crystal; system; functional; remark; result
amorphous InZnO_x (In/Zn = 1/5); "Zn atom (bonded to 4 O; 2.49 Å from the defect) at interstitial H (charge +1; as a hydroxyl; nearest metals Zn at 2.3 Å, Zn at 2.4 Å, Zn at 2.5 Å, Zn at 2.5 Å and Zn at 2.8 Å)"; HSE06 on r²SCAN geometries; "such values missed their lab check; a learned potential made the glass"; quadrupole coupling C_Q of ⁶⁷Zn 23.2 MHz
amorphous InZnO_x (In/Zn = 1/2); "Zn atom (with a share of the trapped electrons; neighbours O at 2.00, 2.00 and 2.15 Å; nearest metal Zn at 2.35 Å; 3.92 Å from the defect) at interstitial H (charge -1; as a hydroxyl; nearest metals Zn at 2.2 Å, In at 2.5 Å, Zn at 2.5 Å, Zn at 2.6 Å and Zn at 2.7 Å)"; LAK on r²SCAN geometries; "such values missed their lab check; a learned potential made the glass; it may ionize in a larger cell; metals trap two of the electrons, and in HSE06 such forms are almost never as stable as charge +1; includes a lasting rearrangement of the glass; the sign means little, as η is near 1"; "quadrupole coupling C_Q of ⁶⁷Zn 20.2 MHz; field-gradient asymmetry η 0.90"
amorphous GaZnO_x (Ga/Zn = 1/2); "Zn atom (bonded to 4 O; to 3 O without the defect; 2.74 Å from the defect) at interstitial H (charge -1; as a hydroxyl; nearest metals Ga at 2.4 Å, Zn at 2.4 Å, Zn at 2.5 Å, Zn at 2.6 Å and Zn at 2.7 Å)"; DFT-r2SCAN; "such values missed their lab check; a learned potential made the glass; metals trap two of the electrons, and in HSE06 such forms are almost never as stable as charge +1"; "quadrupole coupling C_Q of ⁶⁷Zn -27.9 MHz; field-gradient asymmetry η 0.39"
amorphous In-Zn oxide (In:Zn = 2:1); "Zn atom (bonded to 4 O; 3.01 Å from the defect) at interstitial H (charge -1; as H on metal; nearest metals Zn at 1.6 Å, Zn at 2.2 Å, Zn at 2.7 Å, In at 2.8 Å and Zn at 3.0 Å)"; LAK on r²SCAN geometries; "such values missed their lab check; a learned potential made the glass; usually not the lowest form at this charge; includes a lasting rearrangement of the glass"; quadrupole coupling C_Q of ⁶⁷Zn 16.4 MHz
a-InGaZnO (In:Ga:Zn = 2:1:3); "Zn atom (bonded to 4 O; 3.62 Å from the defect) at an O vacancy holding one H (charge -1; as H on metal; the missing O was bonded to 2 In and 1 Ga; nearest metals In at 1.9 Å, Ga at 1.9 Å, In at 2.4 Å, Zn at 2.6 Å and Zn at 3.3 Å)"; DFT-r2SCAN; "such values missed their lab check; a learned potential made the glass; it may ionize in a larger cell; metals trap two of the electrons, and in HSE06 such forms are almost never as stable as charge +1"; "quadrupole coupling C_Q of ⁶⁷Zn 26.2 MHz; field-gradient asymmetry η 0.31"